Calculated properties

- VNi2, (001) film, ca. 8 Å thick: LDA (VWN)+SOC DOS within ~0.2 eV of EF 1.401 states/eV per atom
- KHg2(110) surface (Imma, orthorhombic), 4.3 Å thick: PBEsol (remark: doubtful) DOS within ~0.2 eV of EF 0.576 states/eV per atom
- HfTiN(010) surface (Cmmm, orthorhombic), 14.9 Å thick: r²SCAN DOS within ~0.2 eV of EF 0.705 states/eV per atom
- FeCoMn2(110) surface (F-43m, cubic), 4.0 Å thick: LDA (VWN) (remark: doubtful) DOS within ~0.2 eV of EF 1.017 states/eV per atom, DOS spin polarization near EF -8.03 %
- CoNiSi4 (C2/m), (100) surface, 12.3 Å film: r²SCAN+rVV10 DOS within ~0.2 eV of EF 0.239 states/eV per atom
- TiSnS4 (C2/m, monoclinic), sheet, 2-layer stack: LDA (remark: doubtful) DOS within ~0.2 eV of EF 0.181 states/eV per atom
- MoCrSiGe(001) surface (P2_1, monoclinic), 14.5 Å thick: PBEsol DOS within ~0.2 eV of EF 0.655 states/eV per atom, DOS spin polarization near EF 15.54 %, largest atomic spin magnetic moment 2.074 Bohr magnetons
- CaLa5(010) surface (C2/m, monoclinic), 3.8 Å thick: PBEsol DOS within ~0.2 eV of EF 2.068 states/eV per atom